DFT results

| Compound | Case | Functional | Smaller of the two nitrogen normal-mode frequencies transverse to the reaction path with the host immobilized [1/cm] | Frequency ν of the stiffer of the two N vibrations perpendicular to the diffusion path, host held fixed [1/cm] |
|---|---|---|---|---|
| the transition state for diffusion of N into the Rh(100) surface | the most weakly bound atom of an adsorbed layer of 10.4 N atoms/nm² (6 per cell), with the others left on the surface, between its most stable site on the surface and that up to 2.15 Å deep | rev-vdW-DF2 | 501 | 775 |